[r2SCAN+rVV10] Li₃La₃In₈ (Immm): elongation of the equilibrium shape = 1.07, flatness of the equilibrium shape = 1.07, share of the equilibrium shape on its main form of face = 21 %, mean surface energy of the equilibrium shape = 0.952 J/m², formation energy of a 5 nm particle = -0.364 eV per atom, sphericity of the equilibrium shape = 0.96
[r²SCAN] PrMnCoGe₂ (I-4m2): formation energy = -0.6 eV per atom
[r²SCAN] Zr2NiAl3 (R-3m), (01-12) surface: surface energy = 2.0 J/m²
[r²SCAN] Y5C (R-3m): density = 4.43 g/cm³, energy above competing phases = 31 meV/atom, cohesive energy = 4.88 eV/atom, states at Fermi level = 0.81 per eV per atom
[r²SCAN] Rh₂UO₆ (P4₂/mnm): density = 8.43 g/cm³, energy above competing phases = -43 meV/atom, cohesive energy = 5.70 eV/atom
[r²SCAN] Zr2W3Si4 (Pnma), (021) surface: surface energy = 2.2 J/m²
[r²SCAN] Sr₂InN (Cmcm): bulk modulus = 39 GPa
[r²SCAN] Hf₄CoBi₂ (I4/mcm): formation energy = -0.3 eV per atom
[r²SCAN] Ca₄₇FeSn₁₆O₁₆ (Cm): formation energy = -1.8 eV per atom
[r2SCAN+rVV10] BiS₂ (C2/m): magnetic moment = 0.0 μB per atom
[r2SCAN+rVV10] La₄Pt₂I (R-3m): magnetic moment = 0.0 μB per atom
[r2SCAN+rVV10] Sc₂Hf₃Ge₄ (Pnma): bulk modulus = 117 GPa
[a fit to the RPA's screening (on r2SCAN's bands)] Ag4CdGe2S7 (Cc): inverse range of the screening = 1.24 Å⁻¹
[r²SCAN] CaNiGe₂ (Cmcm): volume = 18 Å³ per atom
[r²SCAN] Th3Mn2Ge7 (Cmmm): largest atomic moment = 2.59 μB, magnetisation = 0.00 T, size of the spin polarisation at Fermi level = 0.00 %, lead of parallel spins over the best other order = -68 meV per magnetic atom
[r²SCAN] MgZnSnO4 (Imma): elongation of the equilibrium shape = 1.028, flatness of the equilibrium shape = 1.24, share of the equilibrium shape on its main form of face = 32 %, mean surface energy of the equilibrium shape = 1.43 J/m², formation energy of a 5 nm particle = -1.998 eV per atom, sphericity of the equilibrium shape = 0.92